Simulation summary

HSE06 predicts that an O vacancy holding one H (charge 0; as H on metal; the missing O was bonded to 2 In and 1 Zn; nearest metals Zn at 1.8 Å, In at 1.8 Å, In at 3.3 Å, Ga at 3.5 Å and In at 3.5 Å) in amorphous 4:2:3 indium-gallium-zinc oxide (remark: not checked against measurements; a learned potential made the glass; it may ionize in a larger cell) has a relative energy E_rel (zero at the mean of the two neighboring charge states, positive for a never-stable form) of 0.89 eV. harmonic transition-state theory on optB88-vdW//rev-vdW-DF2 predicts that the elementary step Ru(chd)(CO)3(ads) → Ru(cyclo[CH2CHCHCHCHCH])(CO)3(ads) + H(ads) on NH-precovered Ru(10-15) (5.9 NH/nm²) (1.69 nm² cell, chd: 1,3-cyclohexadiene) (remark: the same calculation in rev-vdW-DF2 missed its lab check on clean surfaces' barriers; the layer rearranges into a higher form than its reference, and a lower one may exist; the search may have missed a lower arrangement of the layer; DFT didn't follow the whole path; may be too fast, as any rise to the separated fragments isn't counted) has a log₁₀ of the reaction probability per gas-surface collision at 300 °C, without blocking by the layer of 0.0. r²SCAN+rVV10 predicts that the etch step (*Ge)2(*GeH)Ge(SH) + HCl(g) → (*Ge)2(*GeH)GeCl + H2S(g) (HCl replacing SH) on (SH + H)/Ge(100)-(2×1) (one pair on each dimer, every SH on the same side of the row) (Ge site (starting bonds S 2.27, Ge 2.45, Ge 2.46, Ge 2.51 Å) whose 2.27 Å bond is broken, cell area 1.28 nm²) has a Ge-Cl distance at the transition state (a bond that the reaction forms) of 2.63 Å, a S-H distance at the transition state (a bond that the reaction forms) of 1.35 Å, a scissile Cl–H bond length in the transition structure of 2.53 angstrom and a scissile Ge–S bond length in the transition structure of 2.53 angstrom. r²SCAN+rVV10 predicts that the etch step CHF3(g) → CHF2 (on 1 As) + F (on 1 Ga) (CHF3 breaking its C-F bond) on (110) face of In0.5Ga0.5As with no preadsorbed species (cell area 1.46 nm²) (remark: the alloy is an ordered stand-in) has a barrier ZPE correction (referenced to the adsorbed initial state) of -0.05 eV, a zero-point vibrational energy (ZPVE) contribution to the transition state energy relative to isolated reactants of -0.04 eV, a ΔE_ZPE of adsorption into the pre-reaction state of 0.01 eV and a ZPE(product) − ZPE(separated reactants) of -0.03 eV. r²SCAN on r²SCAN+rVV10 geometries predicts that a surface O atom (bonded to 3 Mo, and to Hf of the adsorbate; 0.1 Å above the adsorbate-free surface's top heavy atom; one of 2 alike) beside reacted Hf(NEtMe)4 (split into C9H24HfN3 (on Mo and O) and C3H8N (on Mo)) on Mo(110), with half a layer of O in threefold hollows (2×1) (coverage 0.55 per nm²) (remark: other products may be lower) has a ground-state Bader charge of O of -1.21 e, an atoms-in-molecules (AIM) charge on O with the core vacancy present and its charge counted of -0.81 e and a full span of initial-state O 1s XPS shifts within the set of like atoms (highest − lowest) of 0.28 eV. r²SCAN ΔSCF on r²SCAN+rVV10 geometries predicts that an O atom (bonded to Mo, and to La of the surface; one of 2 alike) of intact adsorbed MoO2Cl2 on adsorbate-free hexagonal La2O3(0001) (adsorbed at an areal density of 0.83/nm²) (remark: its lab check passed, but had no case like this; the substrate's O line converged slowly) has a ΔBE_initial(O 1s) vs. substrate peak of 2.19 eV. HISS gives a Ge dangling bond backed by two Ge atoms and one Si atom near the interface of SiO2 on Si0.25Ge0.75(001) at its own lattice constant (0.5 Å into the Si0.25Ge0.75 from interface 2, total charge 0, reaction: Ge• + H2 → Ge-H + H) (remark: one path at one site in one model; the same calculation in HSE06 missed its lab check) a ΔE_rxn (separated reactants → separated products) of 1.17 eV. r²SCAN predicts that C_O with added H near the a-Al2O3/a-InGaZnO4 interface (0.1 Å deep in a-InGaZnO4, measured from interface 2) (remark: one site in one model; includes a wider rearrangement of the stack; an unsure charge correction; its depth differs with its charge; the passivant doesn't stay bonded at the defect; not checked against measurements) has a binding energy of H relative to a free H atom (positive if bound), Fermi level at the VBM of amorphous InGaZnO4 of 4.29 eV, an energy gain on capture of a free H atom (positive if bound), Fermi level at the centre of the a-InGaZnO4 gap of 3.54 eV and an Eb(H) at EF = EC of a-InGaZnO4 (vs. free H atom, Eb > 0 means bound) of 2.78 eV. r²SCAN on r²SCAN+rVV10 geometries predicts that a surface F atom (bonded to Al; accepting an H bond from S; level with the adsorbate-free surface's top heavy atom; one of 5 alike) beside intact adsorbed EtSH on AlN(0001) surface with three F atoms per four surface Al atoms (adsorbed at an areal density of 1.00/nm²) (remark: the slab has an unscreened polarization field; a bond of the surface opens) has a ground-state Bader charge of F of -0.84 e, an atoms-in-molecules (AIM) charge on F with the core vacancy present and its charge counted of -0.02 e and a full span of initial-state F 1s XPS shifts within the set of like atoms (highest − lowest) of 0.54 eV. HSE06 on r²SCAN geometries gives an In atom (bonded to 5 O; 3.27 Å from the defect) at interstitial H (charge -1; as H on metal; nearest metals Ga at 1.5 Å, In at 2.3 Å, Ga at 3.2 Å, In at 3.3 Å and Ga at 3.3 Å) in amorphous In-Ga oxide (In:Ga = 1:1) (remark: such values missed their lab check, which had only other elements; a learned potential made the glass; usually not the lowest form at this charge) an indium-115 quadrupolar coupling C_Q of 194 MHz. LDA gives (Sc, W) co-doped rutile TiO2 with 2 Sc and 1 W on Ti sites in 16 formula units (most stable of the configurations tested, unstressed, monoclinic Cm, axes as in ideal rutile with a ≤ b) (remark: not checked against measurements; the rutile cell can't hold a distortion that may lower it; functionals disagree on how polar it is; the cell is polar, so this may be a frozen ferroelectric's response; undoped rutile TiO2 comes out much too soft; includes local shifts around the defects) a polarization estimated from nominal ionic charges of 4.1 μC/cm2. HISS predicts that Cr on Al's site in rhombohedral LaAlO3 [R-3c] (net spin 1 μB at charge +2 and 2 μB at charge +1) (remark: a lower electronic state was found; such values missed their lab check) has a Franck–Condon energy EFC in final charge state +2, from the ground-state geometry of initial charge state +1 of 0.94 eV, a Huang–Rhys factor in charge state +2, starting from the geometry of charge state +1 of 17, a 1D effective phonon energy ħΩ, charge +2, +2/+1 CCD of 47 meV, a Franck–Condon energy EFC in final charge state +1, from the ground-state geometry of initial charge state +2 of 1.01 eV, a Huang–Rhys factor in charge state +1, starting from the geometry of charge state +2 of 18 and a 1D effective phonon energy ħΩ, charge +1, +2/+1 CCD of 48 meV. HSE06 predicts that an O atom (bonded to 2 Si at 1.59 to 1.65 Å with an angle of 168°; 3.1 Å from the defect's centre; 1.0 Å into the Si from the interface) at a Si dangling bond (backed by three Si, a model of the Pb1 centre) with added O (charge +1; 0.8 Å into the Si from the interface) in a stack of SiO2 layer on the (001) surface of silicon (remark: one small model of the interface; the defect has rebonded away from its first site) has a ground-state intrinsic atomic orbital charge q_IAO of O of -0.91 e. r²SCAN+rVV10 gives an antipolar Pbca ZrO2 (001) slab in vacuum (6 cation layers) (indices referred to a 10.1 × 5.3 × 5.1 Å cell, clean surfaces, 2 La substituting for Zr and 1 O vacancy per 53 Å² surface cell, dopants in the top cation layer) (remark: this method missed its lab check; the doped film is only metastable with the dopants in the middle) a relative energy of La at this site vs. the film center (negative if more stable here) of -1.234 eV per La. PBEsol + Landauer transport predicts that a twin boundary on the (21-33) plane of AlB2-type TiB2 (remark: the same calculation in r2SCAN missed its lab check on pure metals' clean boundaries) has a RA of 4.46 fΩ m², a mean electron reflectance of 59.0 % and a Landauer conductance per unit area of 0.1323 ×10¹⁵ S/m². r²SCAN predicts that a Zn atom (bonded to 4 O; 3.15 Å from the defect) at two interstitial H from a split H2 (charge 0; as one H on metal and a hydroxyl; the metals nearest to either H are Zn at 1.6 Å, Zn at 1.7 Å, Zn at 2.5 Å, Zn at 2.5 Å and In at 2.7 Å) in amorphous indium-zinc oxide (1:3 In:Zn) (remark: not checked against measurements; a learned potential made the glass; includes a lasting rearrangement of the glass; with the core hole its sign may differ) has a ΔEB(Zn 1s, initial state) with respect to the pristine-film Zn average of 0.07 eV and a Zn 1s binding energy shift in the initial-state approximation, relative to the same atom without the defect of 0.23 eV. B3LYP-D4/C-PCM gives TS2, oxidation of Si-Si by the HO2⁻ ion in water, cluster Si(OH)3-SiH2F (silicon model) (3 further explicit waters, etchant at 1 mol/L, multistep oxidation; at this point: Si-O forms, Si-Si breaks, O-O breaks and 3 H transfers) a length of the Si–Si bond to the leaving group of 2.441 angstrom, an imaginary frequency magnitude of 258 cm^-1, an incipient Si–O bond length of 2.600 angstrom and an angle of the bond being formed to the leaving-group bond of 40 °. DD-PBE0 on HSE06 geometries gives a defect pair of a vacant silicon site and a vanadium-on-silicon substitution in 4H-SiC (4H polytype, charge -1, spin 1, on the hexagonal site of Si and the quasi-cubic site of Si, about Cs symmetry, nucleus: C with 3 Si at 1.84 Å, with the most spin) a ¹³C isotropic hyperfine parameter a_iso of 61.0 MHz, an anisotropic ¹³C HFC A_aniso (A∥ = A_iso + 2A_aniso) of 25.5 MHz and a net unpaired spin inside the atomic Voronoi polyhedron of 0.580 electrons. harmonic transition-state theory on optB88-vdW//rev-vdW-DF2 predicts that SiH3N(CH3)2* → N(CH3)2* + SiH3* on C54-TiSi2(111) (Si-terminated) with 4.4 CH3CH(CH3)O/nm² preadsorbed (supercell area of 1.36 nm²) (remark: the same calculation in rev-vdW-DF2 missed its lab check on clean surfaces' barriers; the surface itself rearranges; the layer rearranges into a lower form than its reference; an adsorbed state may be short-lived; it may split as it lands; the layer has a lower arrangement that the search missed; counts from the reactant's rearranged layer; the top may be too high, as its layer is in a higher form than the reactant's; the search may have missed a lower arrangement of the layer; may be too fast, as any rise to the separated fragments isn't counted) has a log10 k_fwd (s⁻¹) at 200 °C of -23.0, a log10 k_fwd (s⁻¹) at 300 °C of -17.3 and a log10 k_fwd (s⁻¹) at 400 °C of -13.3. r²SCAN+rVV10 predicts that the Al(111)/w-Al0.67Sc0.33N(0001)/Al(111) capacitor in short circuit (8 cation planes thick, ordered alloy with zigzag chains of the rarer cation, fcc Al strained to fit the film, abrupt single-domain model, polarized from bottom to top, with one N moved from the film's outermost layer into the electrode at the top interface, one per 55 Å², neutral cell, planes counted from the interface that the polarization points away from) (remark: not checked against measurements; an electrode reconstructed) has a cation ⟨q_Bader⟩ in cation layer 1 of 2.22 e, a cation ⟨q_Bader⟩ in cation layer 2 of 2.23 e, a cation ⟨q_Bader⟩ in cation layer 3 of 2.22 e, a cation ⟨q_Bader⟩ in cation layer 4 of 2.23 e, a cation ⟨q_Bader⟩ in cation layer 5 of 2.23 e and a cation ⟨q_Bader⟩ in cation layer 6 of 2.22 e. RPBE-D3(0) on r²SCAN+rVV10 geometries predicts that one O atom on suspended monolayer hexagonal BN with a tetravacancy of one N and its three bonded neighbours (remark: r2SCAN+rVV10 missed the one such barrier measured; bonds of the sheet break open; only between two bound sites, not for getting free; leaving the opening costs more; partly strain, at r2SCAN+rVV10's lattice constant) has a ΔE‡ for passage through the sheet (from the landing site) of 0.08 eV. rev-vdW-DF2 predicts that the band of the Si-O stretch of OH bonded to Si and Y (one mode per cell) at the reacting site before the step Y-O-H* + HfCl4 → Y-O-HfCl3* + HCl (earlier: YCp3 binds at O-H and loses Cp as CpH, then H2O replaces the grafted group's Cp with OH, releasing CpH (twice)) on α-cristobalite SiO2(101) slab bearing 4.9 single silanols (≡Si-OH) per square nanometer of surface (1.6 nm² surface cell) (remark: one OH had gained or lost an atom beforehand, which the equation doesn't show) has a mean length of the bonds involved in the stretch of 1.668 angstrom. ωB97M-V//ωB97X-D3(BJ) gives the product complex of the gas-phase ligand exchange GaH2(C2H5) + BH3 → GaH3 + BH2CH2CH3 (singlet) (remark: not checked against measurements) an enthalpy minus the summed enthalpies of the isolated reactants, all at 298 K of -142.4 kJ mol⁻¹. PBE0-D3(BJ)/SMD//B3LYP-D4 gives aqueous-phase rupture of the Si-H bond of the Si model Si(SiH3)F2-H by F⁻ accompanied by NH4⁺ (microsolvated by 3 additional H2O, c(preassociated etchant) = 1 mol/L, competing associative path, not the lowest path found) (remark: this method missed its lab check; rough, as a constrained structure stands in for a saddle) an activation free energy at 25 °C (largest rise from the reactants or any earlier minimum) of 82.1 kJ mol⁻¹.